DFT results

CuSe3TiTl (space group #63); HSE06; ΔEf: -0.8 eV per atom
SrMnO2 (space group C2/m); r2SCAN+U; magnetization M: 0.0 Bohr magnetons per atom
BiCaCs (space group #194); HSE06; calculated energy gap: 0.7 eV
Cu2LiPS4 (space group #7); r2SCAN; magnetization M: 0.0 Bohr magnetons per atom
Ba2MnO7Si2 (space group #113); r2SCAN; V/N: 16 Å³ per atom
Na2GeO3 (space group Cmc21); PBE; density: 3.19 g/cm³; energy above the convex hull of competing phases: -61 meV per atom; energy of cohesion: 4.32 eV per atom; vs measured: density = 3.31 g/cm³ (orthorhombic)
O5Sr2W (space group #12); r2SCAN; decomposition energy per O2 released: 7.62 eV per molecule; mass loss as O2 in the first decomposition step: 3.6 %
Cs3ITe (space group #161); HSE06; calculated energy gap: 2.2 eV
Ba2MnReO6 (space group Fm-3m), transition: Curie; r2SCAN linear response, mean field; Curie temperature TC in the mean-field approximation (linear-response method): 292 K
KFeO2 (potassium ferrite) (space group #46); BEEF-vdW; magnetization M: 0.0 Bohr magnetons per atom
quadruple perovskite CaCu3Fe4O12 (space group Im-3); r2SCANh; calculated energy gap: 0.0 eV
CdO6TeTi (space group #182); r2SCAN; magnetization M: 0.0 Bohr magnetons per atom
As2Ba2Mg3Te2 (space group #10); r2SCAN; r2SCAN high-frequency relative permittivity: 6.51
H3MnSr (space group #123); r2SCAN; magnetization M: 0.0 Bohr magnetons per atom
CaBiO2Br (space group I4mm); r2SCAN+rVV10; magnetization M: 0.0 Bohr magnetons per atom
As4BrKO6 (space group #191); r2SCAN+rVV10; ΔEf: -1.4 eV per atom
SrMnIrO6 (space group P312); r2SCAN+U; energetic preference for ferromagnetism over the lowest-lying alternative ordering: -116 meV per magnetic atom
FeI4K (space group #125); r2SCAN+rVV10; density: 4.05 g/cm³; energy of cohesion: 2.70 eV per atom
B2FeMoTc (space group #65); r2SCAN; site magnetic moment (max.): 2.72 μB; saturation magnetization: 0.00 T; magnitude of the spin polarization at the Fermi level: 0.0 %; energetic preference for ferromagnetism over the lowest-lying alternative ordering: -144 meV per magnetic atom
BaCa(CO3)2 (space group R-3c); PBE0; ΔEf: -2.4 eV per atom
ClF3 (chlorine trifluoride) (space group #62); r2SCAN+rVV10; density: 2.78 g/cm³; energy above the convex hull of competing phases: -63 meV per atom; energy of cohesion: 1.73 eV per atom; vs measured: density = 2.53 g/cm³ (solid, 153 K)
Ni2Sc2SnTe (space group #5); PBE; V/N: 19 Å³ per atom
ZrRhSb (space group F-43m); r2SCAN; modulus of rigidity (G): 69 GPa; elastic modulus: 180 GPa
RbNiCl3 (rubidium nickel chloride) (space group #221); r2SCAN+rVV10; ΔEf: -1.6 eV per atom